* trigonal Cd3Zn3S5Se [#156], +1% [11-20] uniaxial strain: DFT-LDA computed energy band gap 1.01 eV